compound & symmetry & case & theory & remark & result \\
\hline
tetragonal In$_9$SnBi$_2$ & #123 & neutral In-on-Bi antisite defect, periodic cell with 24 atoms & r2SCAN & doubtful: the cells may differ in a second way, such as a distortion that only some of them made, so their differences needn't come from the stated change & largest displacement of a host atom 0.532 Å \\
tetragonal Hf$_3$Ge$_2$ & #127 & Co dopant on a Hf site (4-fold site), 1 out of 18 & PBEsol+DMFT & - & highest long-lived on-site d-electron moment in the paramagnetic (PM) phase 1.366 μB; max. d-shell μ$_{inst}$ 1.769 μB \\
orthorhombic Cd$_2$Zn$_2$S$_3$Se & #38 & I dopant on a S site (site 2 of 2), 1 out of 12 & HSE06 & - & calculated widest DOS gap near the Fermi level E$_F$ 1.855 eV; calculated energy gap between occupied and unoccupied states 0.000 eV \\
YLuO3 & R-3 & (0001) surface, 5.0 Å film & HISS & - & calculated VBM–CBM gap 3.7 eV \\
La6As2SeS3 & C2/m & neutral S interstitial, 36-atom cell & r2SCAN+SOC & - & electronic density of states near the Fermi level (within about 0.4 eV) 0.391 states/eV per atom \\
orthorhombic La$_5$Co$_2$Ge & #69 & neutral Ge-on-Co antisite defect, periodic cell with 32 atoms & LDA & - & electronic density of states near the Fermi level (within about 0.4 eV) 0.948 states/eV per atom \\
monoclinic Pt$_5$Sn(100) & #12 & film 16.7 angstroms in thickness & optPBE-vdW & doubtful: it includes the strain energy of another functional's geometry & surface energy γ 1.8 J/m2 \\
trigonal Be$_2$HgZnTe$_4$ & #156 & - & PBEsol & without LO-TO splitting & maximum zone-center phonon frequency (no LO-TO splitting) 480 cm-1 \\
hexagonal La$_6$InSn$_2$(10-10) & #189 & film 15.0 angstroms in thickness & PBEsol & - & work function Φ 2.9 eV \\
HfTa3WC5 & I4mm & - & PET-OMat-S (machine-learned potential) & - & compression modulus 302 GPa \\
tetragonal Cd$_2$OS(110) & #122 & film 7.7 angstroms in thickness & SevenNet-l3i5 (machine-learned potential) & - & surface energy γ 0.5 J/m2 \\
monoclinic MgCu$_3$S$_2$Te$_2$ & #5 & - & TM & doubtful: it includes the strain energy of another functional's geometry & ΔE$_{mix}$ vs. I-42d Cu$_2$STe and I-42d Mg$_2$STe 32.90 meV per atom \\
NbPd3 & P63/mmc & - & PET-OMat-S (machine-learned potential) & - & elastic constant C$_{44}$ 58.55 GPa; ν$_{VRH}$ 0.319; longitudinal sound speed in the polycrystalline material 5.219 km s⁻¹; v$_t$ (polycrystal) 2.689 km s⁻¹; Debye temperature derived from elastic moduli 358.6 K \\
trigonal Zr$_2$Ni$_4$ZnAl(10-10) & #164 & film 3.5 angstroms in thickness & HISS & - & electronic density of states near the Fermi level (within about 0.2 eV) 0.590 states/eV per atom \\
tetragonal TiTa$_2$NbC$_4$(110) & #99 & film 8.8 angstroms in thickness & r2SCAN & - & electronic density of states near the Fermi level (within about 0.2 eV) 0.293 states/eV per atom \\
tetragonal Lu$_2$Ni$_2$In(100) & #127 & film 7.2 angstroms in thickness & HSE06 & - & work function Φ 3.2 eV \\
rutile chromium(IV) oxide & - & - & r2SCAN & - & electronic density of states near the Fermi level (within about 0.2 eV) 0.169 states/eV per atom; spin polarisation near the Fermi level 100 %; largest atomic spin magnetic moment 2.266 μB \\
tetragonal double perovskite Cs$_2$AgAuCl$_6$(100) & - & film 10.8 angstroms in thickness & PBEsol & - & calculated VBM–CBM gap 1.0 eV \\
rhombohedral AuCoS$_2$(10-10) & #166 & film 9.6 angstroms in thickness & WC & doubtful: it includes the strain energy of another functional's geometry & surface energy γ 1.4 J/m2 \\
rhombohedral Fe$_2$CoNi & #160 & - & EAM (force field) & - & min. optical phonon freq. at Γ (imag. as negative) 78.55 cm-1 \\
HfTi2Ga2 & P4/mbm & (100) surface, 10.8 Å film & r2SCAN+SOC & - & surface energy γ 2.2 J/m2 \\
tetragonal GdCuOSe(100) & #129 & film 3.9 angstroms in thickness & HISS & - & EA 2.7 eV \\
tetragonal Ag$_3$Cu$_7$(110) & #123 & film 4.0 angstroms in thickness & HSE12s & - & work function Φ 4.4 eV \\
monoclinic Y$_3$Sc$_3$In$_2$N$_8$ & #10 & C dopant on a N site (next to 1 In, 2 Sc and 3 Y), 1 out of 16 & r2SCAN & - & energy of substitution 3.9 eV \\
monoclinic lanthanum orthoantimonate & #15 & F dopant on an O site (4-fold site), 1 out of 16 & PBEsol & - & total magnetic moment per cell 0.926 μB; largest atomic spin magnetic moment 0.137 μB \\
rhombohedral Ti$_2$ZrMoC$_4$(11-20) & #160 & film 6.2 angstroms in thickness & r2SCAN & - & average nearest-neighbor distance ⟨d$_{NN}$⟩ 2.041 Å; vertical distance between the film's topmost and bottommost nuclei 4.819 Å; minimum atomic pair distance r$_{min}$ 1.970 Å \\
tetragonal CaNi$_2$SiAs & #107 & - & PET-OMat-S (machine-learned potential) & - & volume 16 Å³ per atom \\
L12 Fe3Ga & Pm-3m & Hg substituting for Ga, 12.5% Hg & r2SCAN+rVV10 & - & electronic density of states near the Fermi level (within about 0.4 eV) 0.498 states/eV per atom; spin polarisation near the Fermi level -48.94 %; total magnetic moment per cell 58.99 μB; largest atomic spin magnetic moment 2.651 μB \\
orthorhombic CoGa$_2$(001) & #63 & film 12.1 angstroms in thickness & HSE06 & - & electronic density of states near the Fermi level (within about 0.2 eV) 0.310 states/eV per atom \\
orthorhombic FeSc$_2$SiGe & #44 & - & HSE06 & - & electronic density of states near the Fermi level (within about 0.4 eV) 0.313 states/eV per atom \\
trigonal Hf$_3$VAl$_2$C$_2$ & #156 & neutral missing vanadium atom, 32-site supercell, all Δμ = 0 relative to the elemental phases & r2SCAN & - & ΔE$_f$ 3.7 eV \\
NiAlP & - & thin (110)-oriented layer, slab thickness of about 12 Å, indexed in the ordered cell, Al atoms nearest the surface replaced with Ga & HSE06 & - & work function Φ 4.5 eV \\